Computed values

GaN, Ge–Mn defect pair (Ge_{Ga}–Mn_{Ga}), charge 0, spin 5/2, about C1 symmetry, nucleus: Ga with 4 N at 1.89 to 2.01 Å, 3.18 Å from the atom with the most spin | r2SCAN on HSE06 geometries (remark: the isotropic part lacks core polarization; in a test radical the isotropic part was over 25% off the all-electron value) | gallium-69 contact hyperfine constant: 11.8 MHz | dipolar hyperfine coupling T(⁶⁹Ga) (A∥ = A_iso + 2T): 0.54 MHz